{"formula": "gaseous Mo(PF3)2", "case": "name: bis(trifluorophosphine)molybdenum", "xc": "r2SCAN-D4//ωB97X-D3(BJ)", "remark": "a ground state's spin is unsure", "E(singlet) − E(triplet) [eV]": 0.05}